With HSE06, we obtain for a Hf atom (bonded to 5 O at 1.94 to 2.19 Å; 0.6 Å into the amorphous HfO2 from the interface) in a stack of amorphous HfO2 on amorphous InGaZn4O7 (remark: one small model of the interface) an intrinsic-atomic-orbital (IAO) charge of Hf (ground state) of 1.47 e.

With r2SCAN+rVV10, we obtain for the reaction ZnCl2(N2H4)* + N2H4(g) → ZnCl2(N2H4)2* at a top Zn atom (originally bonded to 3 O) on wurtzite-type ZnO(10-10), clean surface (simulation cell with a 1.34 nm² cross-section parallel to the surface) (remark: not checked against measurements; a state may be metastable; the last uptake includes an O atom's return to its site) a reaction energy of the ligand's uptake of -0.85 eV.

With PBEsol + Boltzmann transport with a constant mean free path, we obtain for tetragonal CaBe2Ge2 [P4/nmm, no. 129] (structure optimized with r2SCAN) (remark: not checked against measurements) a transverse orbital magnetoresistance Δρ/ρ (averaged over three axes, with field times mean free path at 100 T nm) of 1.9 %, a transverse orbital magnetoresistance Δρ/ρ (averaged over three axes, with field times mean free path at 1000 T nm) of 77 %, a longitudinal orbital magnetoresistance Δρ/ρ (averaged over three axes, with field times mean free path at 100 T nm) of 0.73 % and a longitudinal orbital magnetoresistance Δρ/ρ (averaged over three axes, with field times mean free path at 1000 T nm) of 11 %.

With transition-state theory on rev-vdW-DF2//r2SCAN+rVV10, we obtain for (ethylcyclopentadienyl)(pyrrolyl)ruthenium adsorbed on bare Co(0001) surface (cell footprint 0.84 nm²) (remark: this method missed its lab check on desorption; crowded by its periodic images; the adsorbed molecule has a nearly broken bond) a Arrhenius activation energy of molecular desorption (250 °C) of 2.71 eV, a log10 of the rate constant of molecular desorption in s⁻¹ (150 °C) of -14.6, a log10 of the rate constant of molecular desorption in s⁻¹ (250 °C) of -8.4, a log10 of the rate constant of molecular desorption in s⁻¹ (350 °C) of -4.2 and a log10 of the rate constant of molecular desorption in s⁻¹ (450 °C) of -1.2.

Calculations on a free-standing 1.71 nm thick (0001) film of Ru [P63/mmc] (8 atomic layers, with 7.9 H atoms/nm² adsorbed in an ordered layer on the top face) with PBEsol on rescaled r2SCAN geometries (remark: this method missed its lab check on elements' work functions) yield a work function (mean of the top and bottom faces) of 5.14 eV.

With HSE06 on r2SCAN geometries, we obtain for a Zn atom (bonded to 4 O; 2.92 Å from the defect) at an O vacancy (charge 0; the missing O was bonded to 1 In and 3 Zn; nearest metals Zn at 1.7 Å, Zn at 1.8 Å, Zn at 2.1 Å, In at 2.2 Å and Zn at 2.9 Å) in amorphous In-Zn oxide (In:Zn = 1:5) (remark: such values missed their lab check; a learned potential made the glass; it may ionize in a larger cell) a quadrupole coupling C_Q of ⁶⁷Zn of 27.0 MHz.

With optB88-vdW//r2SCAN+rVV10, we obtain for the reaction [CH3O3S]* + MoO2Cl2 → Cl* + [CH3O3S]MoO2Cl at a full inhibitor layer of methanesulfonic acid (bound by MeSO3H + OH* → CH3SO3* + H2O; 3.4 per nm²), less one molecule per cell, on amorphous SiO2 with 4.1×10¹⁴ OH/cm² (cell footprint 1.45 nm²) (remark: not checked against measurements; one patch of a glass that a learned potential made; the slab has a lower form) a transition-state energy (relative to the separated reactants) of 0.71 eV, an activation barrier (from the adsorbed state) of 1.54 eV, a reaction energy (from the separated reactants to the adsorbed products) of -0.53 eV and a reaction energy (from the separated reactants to the separated products) of 0.55 eV.

Calculations on the cross-layer V_Se–W_Se complex in freestanding single-layer 2H-WSe2 with r2SCAN+rVV10 (remark: not checked against measurements) yield a formation energy when neutral (from bcc W and solid Se) of 8.62 eV, a formation energy when neutral (W-rich) of 7.00 eV and a formation energy when neutral (Se-rich) of 10.24 eV.

With r2SCAN+rVV10, we obtain for B2H6/Ir(111), clean surface (coverage 0.98 per nm², reacted: split into B2H3 (on Ir) and 3 × H (on Ir), 4 B-H bonds opened) a nonlocal dispersion term of the adsorption energy of -0.42 eV.

Calculations on the aqueous reaction HOCl + Ge(OH)2(SiH3)2 → HCl + Ge(OH)2(SiH3)(OSiH3) (undissociated molecules at 1 mol/L in pure water, no explicit solvent) with r2SCAN-D4/SMD//B3LYP-D4 (remark: checked against only a few measurements) yield a Gibbs energy of reaction at 25 °C of -367.1 kJ/mol.

With PBEsol, we obtain for the band of the O-H stretch of hydrogen-bonded OH bonded to two Hf (the lower in wavenumber of 2 such; one mode per cell) at the reacting site after the step O-H* + SiMe3(NMe2) → O-SiMe3* + HNMe2 on hydroxylated monoclinic HfO2(001), with 7.6 bridging OH per nm² (1.1 nm² cell) (remark: such values missed their lab check in r2SCAN+rVV10; the product may have lower forms) a harmonic wavenumber of 2922 cm-1.

With rev-vdW-DF2, we obtain for Ga-doped Pd(111) (one substitutional Ga in the topmost layer) (remark: this method missed its lab check on pure metals) a substitution energy (Ga taken from gaseous GaH3 minus 3/2 H2, Pd returned to solid Pd) of -3.72 eV and a segregation energy (from the like site 4.5 Å deep, negative if this site is favored) of -0.14 eV.

With r2SCAN + Boltzmann transport with a constant relaxation time, we obtain for Mg2Cu3Si [P63/mmc] (r2SCAN structure) (remark: this method missed its lab check on Hall coefficients for a constant mean free path; so anisotropic that a polycrystal's value can lie far from the mean) an ordinary weak-field Hall coefficient at 295 K (negative if electron-like) (field along a) of 1.50 ×10⁻¹⁰ m³/C, an ordinary weak-field Hall coefficient at 295 K (negative if electron-like) (field along c) of 0.695 ×10⁻¹⁰ m³/C and an ordinary weak-field Hall coefficient at 295 K (negative if electron-like) (averaged over directions) of 1.24 ×10⁻¹⁰ m³/C.

Calculations on Mo diffusion by exchange with a vacancy in cubic ruthenium aluminide [Pm-3m, no. 221] (occupying the Al lattice site, associated with a missing Al atom) with optB86b-vdW on r2SCAN geometries (remark: not checked against measurements; activation energies built on it missed their lab check) yield a migration barrier (in all three dimensions) of 3.84 eV and a top of the highest hop in which the guest moves (above the lowest guest-vacancy pair) of 3.84 eV.

With ωB97M-V/SMD//B3LYP-D4 with no outer waters, we obtain for aqueous-phase [Ga(NO3)2(H2O)4]+ (octahedral, singlet, ligand bound by 2 O; ligand, in any protonation state: nitrate) a Wiberg bond order from Ga to the ligand's O of 0.43, a lowest Wiberg bond order from Ga to water of 0.39 and a highest Wiberg bond order from Ga to water of 0.41.

Calculations on an O atom (bonded to 1 In, 1 Ga and 1 Zn; 3.51 Å from the defect) at an O vacancy (charge +2; the missing O was bonded to 1 Ga and 2 Zn; nearest metals Zn at 2.3 Å, Zn at 3.0 Å, Ga at 3.4 Å, Zn at 3.5 Å and Ga at 3.6 Å) in amorphous-phase InGaZnO4 with r²SCAN (remark: not checked against measurements; a learned potential made the glass; includes a lasting rearrangement of the glass; without the cell's charged background, about 0.2 eV higher per unit of positive charge; with the core hole its sign may differ) yield an initial-state O 1s binding-energy shift (relative to its element's mean in the defect-free film) of 0.08 eV and an initial-state O 1s binding-energy shift (relative to the same atom without the defect) of -0.19 eV.

Calculations on an O atom (bonded to 2 In, 1 Ga and 1 Zn; 3.69 Å from the defect) at an O vacancy holding one H (charge +1; as H on metal; the missing O was bonded to 2 In and 1 Ga; nearest metals Ga at 1.7 Å, In at 2.1 Å, In at 3.3 Å, In at 3.5 Å and Ga at 3.6 Å) in a-InGaZnO (In:Ga:Zn = 2:3:1) with r²SCAN (remark: not checked against measurements; a learned potential made the glass; without the cell's charged background, about 0.2 eV higher per unit of positive charge; with the core hole its sign may differ) yield an initial-state O 1s binding-energy shift (relative to its element's mean in the defect-free film) of -0.02 eV and an initial-state O 1s binding-energy shift (relative to the same atom without the defect) of 0.12 eV.

Calculations on Ge-doped t-ZrO2 (P42/nmc, 6.25% Ge on cation sites) (film constrained in plane to the (001) net of the polar phase, biaxially strained by -3%, own lowest-energy orientation, alloy modeled by one Zr30Ge2O64 SQS) with r2SCAN+rVV10 yield an effective coordination number of Ge of 4.0, a mean bond length of Ge of 1.782 Å, an effective coordination number of Zr of 6.4, a mean bond length of Zr of 2.127 Å, an effective coordination number of O of 3.0 and a mean bond length of O of 2.091 Å.

With rev-vdW-DF2, we obtain for interstitial P in the subsurface of Si-terminated C54-TiSi2(111) (axes a < b < c, 1.5 P atoms/nm², most stable site 2.15 to 4.3 Å deep) (remark: the clean surface is partly reconstructed; metastable, as a structure with a displaced host atom lies over 1 eV lower) a vibrational frequency of P in the fixed host (lowest of three modes) of 233 cm⁻¹, a vibrational frequency of P in the fixed host (middle of three modes) of 324 cm⁻¹ and a vibrational frequency of P in the fixed host (highest of three modes) of 375 cm⁻¹.

With r²SCAN, we obtain for a substitutional Zn impurity complexed with interstitial F (Zn_Si–F_i) in silicon (C1 geometry, q = -1) a bond length F-Si (at the defect, 64-site cell, one k-point) of 1.635 Å and a net spin moment of 0 μB.

Calculations on a vacancy on the In sublattice (V_In) in indium phosphide (N↑ − N↓ equivalent to 1 μB at q = 0 and 2 μB at q = -1, higher-lying local minimum at q = 0) with HSE06 (remark: the same atoms are lower as another defect; may be a broken-symmetry spin state; the spin is unsure) yield a mass-weighted displacement ΔQ between the charge states (0/-1) of 4.91 amu^½ Å and a largest displacement of an atom between the charge states (0/-1) of 0.47 Å.

Calculations on the reaction Si-Si + H2O → Si-OH + H-Si of one molecule with one Si-Si bond in amorphous SiOₓ with x = 1.75 (modelled as Si40O70) (at one 2.35 Å bond picked for a low product and as typical, with the attacked Si bonded to 3 O and 1 Si, and the leaving Si to 3 O and 1 Si at angles of 102°, 103° and 132° to the bond) with PBE0-D3(BJ) on r2SCAN+rVV10 geometries (remark: the same calculation in r2SCAN+rVV10 missed its lab check on reaction energies; the glass is a bond-switching model) yield a reaction energy (from the free gas and the empty glass, negative if favourable) of -0.59 eV.

Calculations on gaseous CoCp(CO) with ωB97M-V//ωB97X-D3(BJ) yield a ground-state spin multiplicity of 3.

With PBEsol, we obtain for a 6-atom Ag cluster on θ-TaN(0001) with a full layer of NH in the sites of the next N (most stable three-dimensional or standing geometry) (remark: an idealized termination) a shortest Ag-Ag distance within the cluster of 2.63 Å, a shortest distance to a surface H atom of 2.23 Å, a net Bader charge on the cluster of -0.04 e, a net Hirshfeld spin moment on the cluster of 0.0 μB and an adhesion energy against the free cluster frozen in this shape (positive if bound) of 0.94 eV.

With scalar-relativistic r2SCAN, we obtain for a pair of neutral V and Cd atoms in vacuum (minimum-energy electronic state among those found) a highest occupied orbital energy (2 Å apart) of -3.32 eV, a highest occupied orbital energy (2.2 Å apart) of -3.65 eV, a highest occupied orbital energy (2.4 Å apart) of -3.60 eV and a highest occupied orbital energy (2.6 Å apart) of -3.49 eV.

Calculations on a free-standing (100) film of 6 cation layers cut from rutile (P42/mnm) TiO2 (in-plane lattice relaxed, with areas as cut, bare) with one-shot HSE06 on r2SCAN+rVV10 orbitals and geometries (remark: not checked against measurements; one-shot gaps come out too wide in this compound; the k-mesh can miss a band edge) yield an electron affinity (mean of both faces) of 4.50 eV and a calculated band gap (counting any surface states) of 4.18 eV.

With CCSD(T)//ωB97X-D3(BJ), we obtain for the gas-phase dissociation CF2=CFCH=CH2 → CH2CHCFCF + F (parent molecule: 1,1,2-trifluoro-1,3-butadiene) (remark: not checked against measurements) a bond dissociation energy at 0 K of 5.47 eV.

Calculations on an O atom (bonded to 3 In and 1 Zn; 3.57 Å from the defect) at an O vacancy (charge +2; the missing O was bonded to 3 In and 2 Zn; nearest metals In at 2.0 Å, In at 2.4 Å, Zn at 2.5 Å, Zn at 2.7 Å and In at 2.7 Å) in amorphous In-Zn oxide (In:Zn = 1:1) with HSE06 on r2SCAN geometries (remark: such values missed their lab check; a learned potential made the glass) yield a quadrupole coupling C_Q of ¹⁷O of -2.13 MHz.

With optB88-vdW//rev-vdW-DF2, we obtain for the reaction Co(tmeda)* → Co(CH3N(CH3)CH2CHN(CH3)CH3)* + H* on Si-terminated CoSi2(111) (tmeda: tetramethylethylenediamine) (remark: the same calculation in rev-vdW-DF2 missed its lab check; the barrier may be too low, as DFT didn't follow the whole path) an activation barrier from the adsorbed reactant of 1.01 eV.

With ωB97M-V//ωB97X-D3(BJ), we obtain for the gas-phase ion-pair formation e⁻ + BHMe → BH⁻ + CH3⁺ + e⁻ (remark: not checked against measurements) a thermochemical threshold energy at 0 K of 13.16 eV.

Calculations on an O atom (bonded to 2 In, 1 Ga and 1 Zn; 2.99 Å from the defect) at interstitial H (charge -1; as H on metal; nearest metals Zn at 1.7 Å, Zn at 1.7 Å, Ga at 2.8 Å, Zn at 3.0 Å and In at 3.1 Å) in a-InGaZnO (In:Ga:Zn = 5:1:6) with LAK on r2SCAN geometries (remark: such values missed their lab check; a learned potential made the glass; usually not the lowest form at this charge) yield a quadrupole coupling C_Q of ¹⁷O of 3.00 MHz.

Calculations on monoclinic P21/c HfO2 co-doped with Al (3.12%) and V (3.12%) on the cation sublattice (relaxed lattice parameters and positions (zero stress), one Hf30AlVO64 SQS, no configurational averaging) with PBEsol (remark: not checked against measurements) yield a mean optical permittivity of 5.09.